compound  symmetry  method  average phonon-limited current spin polarization [%]  maximum current spin polarization in any direction (electron–phonon scattering only) [%]  magnitude of the mean phonon-limited current spin polarization [%]  electron-phonon resistivity at room temperature along the direction of highest conductivity [μΩ·cm]
CrB-type manganese monoboride  -  GGA-PBEsol  -2  41  2  16.98
Co₄GdB₄  P4₂/nmc  GGA-PBEsol  36  36  36  62.49
AlFe₄Ge  C2/m  GGA-PBEsol  69  74  69  10.01
LuFe4Al8  I4/mmm  GGA-PBEsol  40  66  40  18.20
Ni₂Co₇  P3̄1m  GGA-PBEsol  95  95  95  2.13
Al₃Fe₈  R3̄m  GGA-PBEsol  75  78  75  16.22
CoFe₃  P4/mmm  GGA-PBEsol  77  80  77  4.83
AlCoFe₁₄  Cmmm  GGA-PBEsol  58  65  58  18.96
Fe3Pd8  C2/m  GGA-PBEsol  92  95  92  3.95
hexagonal SnFe₃  -  GGA-PBEsol  55  56  55  13.19
Co₆Fe₅Mn  Immm  GGA-PBEsol  91  92  91  3.39
Fe6AlGe  P4/mmm  GGA-PBEsol  40  40  40  17.64
PdFe₅  Cmmm  GGA-PBEsol  90  93  90  4.27
Pd₃MnGe₂  Pnma  GGA-PBEsol  76  89  76  26.55
Co3Ni8  C2/m  GGA-PBEsol  93  95  93  1.95
Ru₃Co  P6̄m2  GGA-PBEsol  -2  16  2  9.41